DFT results

We ran PBEsol ΔSCF on r²SCAN+rVV10 geometries on a surface Hf atom (bonded to 6 O, and to O of the adsorbate; 1.6 Å below the adsorbate-free surface's top heavy atom; one of 2 alike) beside the adsorbed product of the step O-H* + Hf(OMe)4 → O-Hf(OMe)3* + MeOH on HfO<sub>2</sub>(-111) (monoclinic, hydroxylated, 2.3 terminal OH nm⁻² + 2.3 bridging OH nm⁻²) (coverage 0.76 per nm²) (remark: its lab check passed, but had no case like this; its calibration, in a metal, may not carry over; the product may have lower forms; less sure for a transition metal in a compound) and found that its E<sub>B</sub>(Hf 4f7/2) (adsorbate-free surface E<sub>vac</sub> = 0, calibrated to one experimental line) is 21.13 eV.